DFT results

MgSe in R3m
functional: SCAN
energy difference ΔE with respect to the zincblende phase: -3.85 meV/atom

SiGe in P-6m2
functional: DFT (LDA)
energy difference ΔE with respect to the zincblende phase: 9.49 meV/atom